Simulation summary

When a N_O center in corundum (Al2O3) (charge 0, spin 1/2, about C2 symmetry, nucleus: Al with 6 O at 1.85 to 2.02 Å, 4.69 Å from the atom with the most spin, mean of 2 alike) is calculated with HSE, the aluminum-27 nuclear quadrupole coupling eQV_zz/h is 2.64 MHz, the quadrupolar asymmetry parameter η_Q is 0.35, the N↑ − N↓ in the atom's Voronoi cell is 0.003 electrons, the integrated p spin density inside the atomic PAW sphere is 0.001 electrons and the atomic d spin population ρ_d (PAW sphere) is 0.001 electrons.
When a V_Al center in wurtzite AlN (charge 0, spin 3/2, about C3v symmetry, nucleus: Al with 4 N at 1.87 to 1.89 Å, 1.88 Å from the atom with the most spin, mean of 3 alike) is calculated with HSE, the aluminum-27 nuclear quadrupole coupling eQV_zz/h is 2.83 MHz, the quadrupolar asymmetry parameter η_Q is 0.87, the N↑ − N↓ in the atom's Voronoi cell is 0.003 electrons, the local s-channel spin population (PAW-sphere projection) is -0.002 electrons, the integrated p spin density inside the atomic PAW sphere is -0.003 electrons and the atomic d spin population ρ_d (PAW sphere) is 0.004 electrons.